Computed values

formula, space group, case, theory, theoretical E_gap [eV], experiment
tetragonal ordered Sn0.25Si0.25Ge0.5, P-4m2, under uniaxial strain of +2.4% in the [001] direction, hybrid DFT (HSE06), 0.36, -
monoclinic CaHfO8Ta2, P2, under uniaxial strain of -2.4% in the [001] direction, HSE06@PBE, 5.99, -
rhombohedral H6HfPb, R-3m, -, PW91, 0.00, -
tetragonal Ba4O12Sn2TiZr, I4/mmm, "(100)-plane biaxial strain: +2%, cell clamped out of plane", r2SCANh, 3.15, -
cubic titanium dioxide (TiO2), Fm-3m, same cell size and shape as ZrO2, revPBE, 1.03, "unstrained TiO2 (phase not stated): band gap 3.03 eV (0 K, direct)"
trigonal ordered AgCl0.25I0.75, P3m1, under uniaxial strain of +1% in the [11-20] direction, PBE0@PBE, 2.83, -
cubic rubidium calcium fluoride, -, -, GW (G0W0 from PBE), 10.06, "band gap 10.8 eV (perovskite, impurity luminescence excitation spectrum)"
hexagonal As2Mg4Te, P-6m2, -, HSE06+D3(BJ)-ATM, 1.48, -
tetragonal MoO6S, P42_12, -, DFT (r2SCAN), 0.44, -
hexagonal gallium nitride, -, under biaxial strain of -0.75% in the (0001) plane, DFT-PBE, 1.73, "unstrained GaN (2H, P63mc): band gap 3.44 eV (direct)"
W2S3Se, Cm, at 3 GPa, DFT (LDA), 0.65, -
tetragonal Ag2Sc, I4/mmm, -, DFT-PBEsol, 0.00, -
cubic InO3W, Pm-3m, under uniaxial strain of -1.5% in the [001] direction, LAK, 0.00, -
orthorhombic Al6Ru3Ti, Amm2, under 20 GPa pressure, DFT-PBE, 0.00, -
VWO5, I4mm, at 5 GPa, DFT-PBEsol, 0.00, -
cubic strontium titanate, Pm-3m, under uniaxial strain of -1.5% in the [111] direction, WC, 1.67, "unstrained SrTiO3 (perovskite, Pm-3m): band gap 3.27 eV"